DFT results

Cu₂InAlSe₂S₂ [P1] was studied in r2SCAN+rVV10, where its average volume per atom equals 21.1 Å³ per atom. Ca₂MgAl [Fm3̄m] was studied in r2SCAN+rVV10, where its average volume per atom equals 27.6 Å³ per atom.